Simulation summary

At the PBE+D3(BJ) level, orthorhombic AuGaF4 in No. 65 (same cell size and shape as AuScF4) shows an average nearest-neighbor distance of 2.034 angstrom and a mean distance d_avg of the 6 nearest atoms from the Ga site of 1.972 angstrom. According to PBE+D3(BJ), rhombohedral PbSnAs2 in No. 160 (same cell size and shape as PbSnP2) has an average nearest-neighbor distance of 2.631 angstrom and a mean distance between the As site and its first-shell neighbors of 2.673 angstrom. According to r²SCAN, a two-dimensional crystal of Bi2S3 (bismuth sulfide) (strained -1% along both in-plane axes) has an average nearest-neighbor distance of 2.619 angstrom, a vertical distance between the top and bottom atoms of 6.446 angstrom, a shortest Bi–neighbor distance in the first coordination shell of 2.595 angstrom and a d_max from Bi to its first coordination shell of 3.141 angstrom. According to PBEsol, orthorhombic ordered PdGe0.5Si0.5 in No. 26 (under uniaxial strain of +2% in the [001] direction, other dimensions fixed) has an average nearest-neighbor distance of 2.466 angstrom, a shortest Pd–neighbor distance in the first coordination shell of 2.433 angstrom and a d_max from Pd to its first coordination shell of 2.973 angstrom.